Hf2AgIn (space group P4/mmm, No. 123)
functional: PET-OMat-S (machine-learned potential)
bulk modulus K: 106 GPa

Ga4AlP5 (space group R3m, No. 160)
functional: DFT-r2SCAN
average electron effective mass: 0.35 m0

CsRbN3I (space group P42_12, No. 90)
functional: PET-MAD-S 1.6 (machine-learned potential)
volume: 28.6 Å3/atom

YGe3 (space group Cmcm), -1% uniaxial strain along [010]
functional: DFT-HSE06
volume: 20.4 Å3/atom

Ti3MoIn2 (space group P4/mmm, No. 123)
functional: DFT-PBEsol
c33: 150.6 GPa
c44: 75.27 GPa
Drude plasma energy ħω_p averaged over directions: 2.401 eV
in-plane Drude plasma frequency: 2.601 eV
direction-averaged ρλ: 23.22 10⁻¹⁶ Ω m²
basal-plane resistivity scaling figure of merit (ρ_0λ): 22.55 10⁻¹⁶ Ω m²

In2Ga2As3P (space group C2, No. 5)
functional: SCAN+rVV10
mixing energy relative to InGaP2 and InGaAs2 in the I-42d structure: 3.633 meV per atom

Na2PH (space group I4mm)
functional: PET-OMAD-S (machine-learned potential)
bulk modulus K: 23 GPa

body-centered cubic Na, (111) in-plane biaxial strain of -2.25%
functional: DFT-PBEsol
basal-plane resistivity scaling figure of merit (ρ_0λ): 13.68 10⁻¹⁶ Ω m²
ρλ figure of merit for c-axis transport: 13.73 10⁻¹⁶ Ω m²
⟨σ_∥⟩ (tension positive): -0.366 GPa

Sr2LaNbO6 (space group C2/m)
functional: EV93
remark: doubtful
average electron effective mass: 1.05 m0

D022 MoNi3
functional: DFT-r2SCAN
unit-cell parameter a: 3.544 Å
lattice parameter c: 7.362 Å
ρ: 9.773 g/cm3
⟨d_NN⟩: 2.506 Å
d_min(Mo–any atom): 2.506 Å

LaTaN2Te (space group P4mm, No. 99)
functional: DFT-PBEsol
Hill shear modulus: 38.16 GPa
polycrystalline Young's modulus (Hill): 102.5 GPa
c11: 199.8 GPa
c12: 90.16 GPa
c13: 74.05 GPa
c33: 131.7 GPa

Pb3Sn3Se2S4 (space group P1, No. 1)
functional: BEEF-vdW
remark: doubtful
average electron effective mass: 0.30 m0

Hg4Cu (space group I4/mmm)
functional: HSE12
electronic density of states near the Fermi level (within about 0.2 eV): 0.309 states/eV per atom

MgCdSn2P4 (space group I-4)
functional: DFT-PBEsol
E_f: -0.20 eV/atom

CsRbHg2Bi2 (space group P4mm, No. 99)
functional: DFT-HSE06
volume: 38.9 Å3/atom

CaPdCu (space group Imma, No. 74)
functional: DFT-HSE06
calculated bandgap: 0.00 eV